Computed values

formula	symmetry	case	theory	remark	result
CaSrPI	R3m, rhombohedral	-	HSE12s	-	calculated VBM–CBM gap 2.3 eV
ZrHf₂CN₂	P3m1, trigonal	+3% [112̄0] uniaxial strain	DFT (PBEsol)	-	DOS near EF (about ±0.2 eV) 0.270 states/eV per atom; E_strained − E_unstrained 13.41 meV per atom; uniaxial stress (tension positive) 11.94 GPa
MoWS₃Se	P3m1, trigonal	+3.6% [0001] uniaxial strain	PBEsol on HSE06 bands + SOC	-	orientation-averaged electron mobility at room temperature 201.2 cm²/(V s); electron mobility along the stress direction at room temperature 0.019 cm²/(V s); average electron mobility perpendicular to the stress at room temperature 301.9 cm²/(V s); directionally averaged hole mobility at room temperature 209.7 cm²/(V s); 300 K mobility of holes in the loading direction 44.24 cm²/(V s); μp (⊥ stress, avg., 300 K) 292.4 cm²/(V s)
Si₃GeSn₂	I4̄m2, tetragonal	-	TASK	-	effective mass of electrons 0.15 m_e
RhLaAsF	P4/nmm, tetragonal	-	PET-MAD-S 1.6 (machine-learned potential)	-	GH 42.46 GPa; aggregate Young's modulus Y (VRH) 111.8 GPa; second-order elastic constant C11 167.8 GPa; second-order elastic constant C12 60.24 GPa; second-order elastic constant C13 87.49 GPa; second-order elastic constant C33 114.0 GPa
Sn3Si2Ge	Imm2	-0.5% biaxial strain in the (001) plane	hybrid DFT (HSE06)	-	lowest zone-center optical phonon frequency (negative if imaginary) 65.21 cm^-1
CuRh₂Mo	I4/mmm, tetragonal	-	vdW-DF3-opt1	-	average volume per atom 14 Å^3/atom
Tl₃La₃Se₂STe₃	Cm, monoclinic	-	rVV10	doubtful: it includes the strain energy of another functional's geometry	formation energy per atom -1.3 eV atom⁻¹
Sr₂SbBr	R3̄m, rhombohedral	-	DFT (r2SCAN)	-	unit cell dimension a 4.802 Å; lattice parameter c 22.26 Å; density 4.225 g/cc; mean nearest-neighbor separation 3.290 Å; avg. distance from Sb to its 6 NNs 3.241 Å
Sn₃Pb₅	R3m, rhombohedral	-	r²SCAN+rVV10	-	calculated VBM–CBM gap 0.0 eV
Ag₂LiRbTe₂	P3̄m1, trigonal	-	MACE-MPA-0 (machine-learned potential)	-	formation energy per atom -0.6 eV atom⁻¹
Zn₂Mg₂S₃Se	R3m, rhombohedral	using the Cd₂Zn₂S₃Se cell parameters	B1WC	-	calculated direct gap Eg,dir 2.615 eV